Computed values

delafossite LuAgO2; r2SCAN + spin-orbit coupling; valence spin splitting: 0.00 meV; valence spin splitting coefficient α: 0.00 eV Å; conduction spin splitting: 0.00 meV; conduction spin splitting coefficient α: 0.00 eV Å
ScInF4 (space group No. 15); r2SCAN + spin-orbit coupling; valence spin splitting: 0.00 meV; valence spin splitting coefficient α: 0.00 eV Å; conduction spin splitting: 0.00 meV; conduction spin splitting coefficient α: 0.00 eV Å
zinc pyroarsenate (space group No. 12); r2SCAN + spin-orbit coupling; valence spin splitting: 0.00 meV; valence spin splitting coefficient α: 0.00 eV Å; conduction spin splitting: 0.00 meV; conduction spin splitting coefficient α: 0.00 eV Å
CsCu2SbCl6 (space group No. 148); r2SCAN + spin-orbit coupling; valence spin splitting: 0.00 meV; valence spin splitting coefficient α: 0.00 eV Å; conduction spin splitting: 0.00 meV; conduction spin splitting coefficient α: 0.00 eV Å
K5TlF8 (space group No. 82); r2SCAN + spin-orbit coupling; valence spin splitting: 0.00 meV; conduction spin splitting: 0.00 meV
ScSbTe3 (space group Pnma); r2SCAN + spin-orbit coupling; valence spin splitting: 0.00 meV; valence spin splitting coefficient α: 0.00 eV Å; conduction spin splitting: 0.00 meV; conduction spin splitting coefficient α: 0.00 eV Å
Sr2TiO3F2 (space group No. 129); r2SCAN + spin-orbit coupling; valence spin splitting: 0.00 meV; valence spin splitting coefficient α: 0.00 eV Å; conduction spin splitting: 0.00 meV; conduction spin splitting coefficient α: 0.00 eV Å
AlWReO8 (space group No. 156); r2SCAN + spin-orbit coupling; valence spin splitting: 0.00 meV; conduction spin splitting: 82 meV; conduction spin splitting coefficient α: 0.32 eV Å
Li2Cd3(SeO3)4 (space group No. 2); r2SCAN + spin-orbit coupling; valence spin splitting: 0.00 meV; valence spin splitting coefficient α: 0.00 eV Å; conduction spin splitting: 0.00 meV; conduction spin splitting coefficient α: 0.00 eV Å
C14H13N3O4S (space group No. 2); r2SCAN + spin-orbit coupling; valence spin splitting: 0.00 meV; valence spin splitting coefficient α: 0.00 eV Å; conduction spin splitting: 0.00 meV; conduction spin splitting coefficient α: 0.00 eV Å
NaLaNb4O12 (space group No. 139); r2SCAN + spin-orbit coupling; valence spin splitting: 0.00 meV; valence spin splitting coefficient α: 0.00 eV Å; conduction spin splitting: 0.00 meV; conduction spin splitting coefficient α: 0.00 eV Å
C12H44N4O16P4 (space group No. 2); r2SCAN + spin-orbit coupling; valence spin splitting: 0.00 meV; valence spin splitting coefficient α: 0.00 eV Å; conduction spin splitting: 0.00 meV; conduction spin splitting coefficient α: 0.00 eV Å
C20H34N4O8 (space group No. 2); r2SCAN + spin-orbit coupling; valence spin splitting: 0.00 meV; valence spin splitting coefficient α: 0.00 eV Å; conduction spin splitting: 0.00 meV; conduction spin splitting coefficient α: 0.00 eV Å
K3TaPo3Se (space group No. 160); r2SCAN + spin-orbit coupling; valence spin splitting: 1 meV; valence spin splitting coefficient α: 0.06 eV Å; conduction spin splitting: 0.00 meV
Na2YRhO4 (space group P2/m); r2SCAN + spin-orbit coupling; valence spin splitting: 0.00 meV; valence spin splitting coefficient α: 0.00 eV Å; conduction spin splitting: 0.00 meV; conduction spin splitting coefficient α: 0.00 eV Å
Cs2Mg3H8 (space group No. 12); r2SCAN + spin-orbit coupling; valence spin splitting: 0.00 meV; valence spin splitting coefficient α: 0.00 eV Å; conduction spin splitting: 0.00 meV; conduction spin splitting coefficient α: 0.00 eV Å
C14H15ClN4O (space group No. 2); r2SCAN + spin-orbit coupling; valence spin splitting: 0.00 meV; valence spin splitting coefficient α: 0.00 eV Å; conduction spin splitting: 0.00 meV; conduction spin splitting coefficient α: 0.00 eV Å
Sc4O4S3 (space group No. 38); r2SCAN + spin-orbit coupling; valence spin splitting: 0.00 meV; conduction spin splitting: 0.00 meV
caesium iodate (space group No. 31); r2SCAN + spin-orbit coupling; valence spin splitting: 13 meV; valence spin splitting coefficient α: 0.20 eV Å; conduction spin splitting: 100 meV; conduction spin splitting coefficient α: 0.89 eV Å
ordered W0.5Mo0.5Se1.5S0.5 (space group No. 156); r2SCAN + spin-orbit coupling; valence spin splitting: 1 meV; conduction spin splitting: 3 meV
Ga3Te3I (space group No. 62); r2SCAN + spin-orbit coupling; valence spin splitting: 0.00 meV; valence spin splitting coefficient α: 0.00 eV Å; conduction spin splitting: 0.00 meV; conduction spin splitting coefficient α: 0.00 eV Å
K8HBr3Cl4 (space group R-3m); r2SCAN + spin-orbit coupling; valence spin splitting: 0.00 meV; valence spin splitting coefficient α: 0.00 eV Å; conduction spin splitting: 0.00 meV; conduction spin splitting coefficient α: 0.00 eV Å
C7H16NPSi (space group P21/m); r2SCAN + spin-orbit coupling; valence spin splitting: 0.00 meV; valence spin splitting coefficient α: 0.00 eV Å; conduction spin splitting: 0.00 meV; conduction spin splitting coefficient α: 0.00 eV Å
Rb6BaBr8 (space group No. 225); r2SCAN + spin-orbit coupling; valence spin splitting: 0.00 meV; valence spin splitting coefficient α: 0.00 eV Å; conduction spin splitting: 0.00 meV; conduction spin splitting coefficient α: 0.00 eV Å